At the a mean-field microkinetic model on rev-vdW-DF2 (worse than guessing on published processes) level, thermal ALD of ruthenium on Ru(0001) with [RuCl2(CO)3]2 as the precursor and H2O as the co-reactant (doses: 10 Pa for 2 s then 100 Pa for 10 s, with 5 s purges) (remark: this model missed its lab check; the model has no sink for the precursor's carbon, so any that stays limits growth; no growth of Ru; that may be false, as this functional puts deposition too far uphill) shows a net Ru GPC at 100 °C of 0.00 atoms/nm² and a net Ru GPC at 200 °C of 0.00 atoms/nm².